Simulation summary

r²SCAN gives Mo2MgLiN4 (space group P-3m1, #164) a ΔEf of -0.89 eV/atom.
r²SCAN gives Ta3Y2Ge4 (space group Pnma, #62) a ΔEf of -0.71 eV/atom.
r²SCAN gives WLu2Ba3O9 (space group P-3m1, #164) a ΔEf of -3.29 eV/atom.
r²SCAN gives Al2OsCo (space group Fm-3m, #225) a ΔEf of -0.50 eV/atom.
r2SCAN+rVV10 gives BiLa2O2 (space group I4/mmm, #139) a ΔEf of -2.96 eV/atom.
r²SCAN predicts that AlZn2O3F (space group P4_1, #76) has a ΔEf of -2.43 eV/atom.
HSE06 gives V2Ni6O9 (space group R-3, #148) a ΔEf of -1.82 eV/atom.
r2SCAN+rVV10 predicts that Ag2Pt (space group Cmcm, #63) has a ΔEf of 0.00 eV/atom.
r2SCAN+rVV10 gives Sn3O4 (space group Pca2_1, #29) a ΔEf of -1.62 eV/atom.
r²SCAN predicts that Zn2Na2O3 (space group P4_32_12, #96) has a ΔEf of -1.58 eV/atom.
r²SCAN gives NiRb2As2 (space group Cmcm, #63) a ΔEf of -0.52 eV/atom.
r2SCAN+D4 predicts that stibioclaudetite (SbAsO3) has a ΔEf of -1.38 eV/atom.
r²SCAN predicts that SnMn2O6 (space group P-31m, #162) has a ΔEf of -1.96 eV/atom.
r2SCANh gives TcMo7Zn23CuN32 (space group Cm, #8) a ΔEf of -0.31 eV/atom.
r2SCAN+rVV10 gives Cu2AgSbTe4 (space group I-42m, #121) a ΔEf of -0.05 eV/atom.
r²SCAN gives ZrZnO3 (space group R-3, #148) a ΔEf of -2.77 eV/atom.
r2SCAN+U predicts that OsNi19O20 (space group P-1, #2) has a ΔEf of -1.11 eV/atom.
r²SCAN predicts that Cr3Si5B (space group Cmcm, #63) has a ΔEf of -0.24 eV/atom.
r²SCAN predicts that Al4Fe5Si (space group P4/mmm, #123) has a ΔEf of -0.23 eV/atom.
r2SCAN+rVV10 predicts that Pt6Si (space group P4/mmm) has a ΔEf of -0.31 eV/atom.
r²SCAN gives Bi4Pb3Pt3 (space group P4/m, #83) a ΔEf of -0.17 eV/atom.
r2SCAN+rVV10 predicts that Y3CsS4 (space group R-3m, #166) has a ΔEf of -2.23 eV/atom.
r²SCAN gives Co3LiO6 (space group C2/m, #12) a ΔEf of -1.35 eV/atom.
HSE06+D3 predicts that Ge2As2S6ClF (space group P-1, #2) has a ΔEf of -0.55 eV/atom.